Calculated properties

formula & method & remark & log10 of the forward reaction rate per site in s⁻¹ at unit coverages and 200 °C & log10 of the forward reaction rate per site in s⁻¹ at unit coverages and 300 °C & log10 of the forward reaction rate per site in s⁻¹ at unit coverages and 400 °C & log10 of the reverse reaction rate per site in s⁻¹ at unit coverages and 300 °C \\
\hline
reaction ZrCp2Cl2* + AlH2* → ZrCp2Cl* + AlH2Cl* on Al-terminated D023-ZrAl3(110) & harmonic transition-state theory on rev-vdW-DF2 & this method missed its lab check on barriers; the path may rise further; only an estimate, as no saddle converged & 10.1 & 10.5 & 10.7 & 5.0 \\